First-principles data

When a neutral Sb vacancy (site 7 of 7) in InGa5AlSb7 in Cm (28-atom cell) is calculated with r2SCAN+SOC, the calculated E_gap (HOMO-LUMO) is 0.000 eV. When a (010) slab of NiCoRu2Ge4 in Cm (film 3.7 angstroms in thickness) is calculated with r2SCAN meta-GGA, the density of states within about 0.2 eV of the Fermi energy is 0.975 states/eV per atom. When Pt at the Rh position (Pt_Rh) (next to 8 Al and 6 Rh) in Al3CuRh4 in Pmmm (on 1 of 16 sublattice sites) is calculated with HISS, the density of states within about 0.4 eV of the Fermi energy is 0.228 states/eV per atom. When a film with its surfaces parallel to the (110) planes of AgAuCaSr (about 8 Å thick, with mercury in place of the outermost silver) is calculated with GGA-PBEsol, the density of states within about 0.2 eV of the Fermi energy is 0.838 states/eV per atom. We ran r2SCAN+rVV10 on a (010) slab of ordered Cd0.8Hg0.2S0.8Se0.2 in Cm (film 8.3 angstroms in thickness) and found that its electron affinity χ is 4.4 eV. We ran HSE06 hybrid DFT on a (001) slab of MoAl2O6 in P4_2/mnm (film 4.3 angstroms in thickness) and found that its E_vac − E_VBM is 6.8 eV. We ran GGA-PBEsol on Sb at the Sn position (Sb_Sn) (site 3 of 3) in ordered Sn0.375Ge0.625 in Cm (on 1 of 12 sublattice sites) (remark: doubtful) and found that its substitutional energy is 0.4 eV. When Nb substituting for Ta in Sr2ScTaO6 in C2/m (1 in 4) is calculated with r2SCAN meta-GGA, the substitutional energy is 0.8 eV. When CuZrGeAs in P4/nmm is calculated with GGA-PBEsol, the E_f is -0.7 eV atom⁻¹. When TaScCaBaO6 in F-43m is calculated with r2SCAN meta-GGA (remark: doubtful: the cell and its end members may not have kept one structure), the enthalpy of mixing ΔH_mix from the Fm-3m end members Ba2ScTaO6 and Ca2ScTaO6 is 11.25 meV per atom. We ran r2SCAN meta-GGA on a (111) slab of Rh3Sc in Pm-3m (film 4.5 angstroms in thickness) and found that its mean nearest-neighbour distance is 2.639 Å, its vertical distance between the film's topmost and bottommost nuclei is 2.487 Å and its minimum nearest-neighbour distance is 2.611 Å. We ran WC on the (10-11) surface of Tl2CrF6 in P-3m1 (10.4 Å film) and found that its density of states within about 0.2 eV of the Fermi energy is 0.735 states/eV per atom, its spin polarization near the Fermi level is 100 % and its maximum spin magnetic moment on a single atom is 1.938 μ_B. When a neutral Cu antisite on the Ca site (Cu_Ca) (16-fold site) in Cu2Pt7Ca3 in C2/m (periodic cell with 36 atoms) is calculated with optB88-vdW, the density of states within about 0.4 eV of the Fermi energy is 0.530 states/eV per atom. We ran v2-sregTM on a film with its surfaces parallel to the (10-11) planes of Sn4Pd2Ir (~11 Å thick, indexed on the ordered crystal's axes, outermost Sn replaced by Ga) and found that its density of states within about 0.2 eV of the Fermi energy is 0.379 states/eV per atom. We ran HSE06 hybrid DFT on vanadium at the W position in ordered W0.5Mo0.5SeTe in P-3m1 (on 1 of 6 sublattice sites) (remark: doubtful: it includes the strain energy of another functional's geometry) and found that its substitutional energy is -0.4 eV. When CuCo in R-3m is calculated with GGA-PBEsol, the calculated energy gap is 0.0 eV. We ran r2SCAN meta-GGA on a (10-10) slab of Al2Pt2MgCa in P-3m1 (film 15.2 angstroms in thickness) and found that its surface energy is 1.7 J m-2. When a neutral Ti vacancy defect (Vac_Ti) (site 2 of 2) in sodium lanthanum titanate (NaLaTi2O6) in R3 (periodic cell with 40 atoms) is calculated with rSCAN, the total spin magnetic moment of the cell is 4 μ_B and the maximum spin magnetic moment on a single atom is 0.709 μ_B. We ran r2SCAN+rVV10 on a (101) slab of PtFeHf4 in P4/mcc (film 6.3 angstroms in thickness) and found that its surface energy is 2.3 J m-2. When a (100) slab of In3P2As in C2 (film 12.6 angstroms in thickness) is calculated with HSEsol, the E_vac − E_VBM is 5.5 eV. When AlTa4Si in I422 is calculated with BEEF-vdW, the density of states within about 0.4 eV of the Fermi energy is 0.610 states/eV per atom. When a 2D form of tellurium(VI) oxide (TeO3) is calculated with GGA-PBEsol, the electron affinity χ is 6.5 eV. When Zn substituting for B (next to 3 As and 1 P) in B4NP2As in Cm (1 in 16) is calculated with HSE06 hybrid DFT, the density of states within about 0.4 eV of the Fermi energy is 0.022 states/eV per atom. When a neutral Rh vacancy defect (Vac_Rh) in RhLa2Si3 in P6/mmm (relative to the pure elements, supercell of 24 atoms) is calculated with r2SCAN meta-GGA, the formation energy is 2.2 eV. When a (001) slab of HgNa2F4 in C2/m (film 5.1 angstroms in thickness) is calculated with r2SCAN meta-GGA, the surface energy is 0.3 J m-2. When Al4NiPtRu2 in P4/mmm is calculated with rev-vdW-DF2, the density of states within about 0.2 eV of the Fermi energy is 0.277 states/eV per atom. When a (10-10) slab of AlCoF6 in R-3 (film 4.3 angstroms in thickness) is calculated with HSEsol, the magnetic moment per atom is 0.5 μB/atom. We ran r2SCAN+D3(BJ) on a 2D form of HfSSe in P2_1/m (1-layer slab) and found that its calculated direct band gap is 1.123 eV. We ran HSE06 hybrid DFT on ordered Cd0.8Zn0.2Se0.2Te0.8 in R3m and found that its calculated direct band gap is 1.275 eV. When AlCu3Ca2 in P6_3/mmc is calculated with r2SCAN+D4, the average volume per atom is 18 A^3/atom. We ran r2SCAN+SOC on In at the Zn position (In_Zn) in ZnSr2Ba in C2/m (on 1 of 8 sublattice sites) (remark: doubtful: it includes the strain energy of another functional's geometry) and found that its substitutional energy is -0.8 eV. We ran mBEEF on a (110) slab of pyrite-type rhodium(IV) oxide (film 6.8 angstroms in thickness) (remark: doubtful: it includes the strain energy of another functional's geometry) and found that its surface energy is 1.6 J m-2.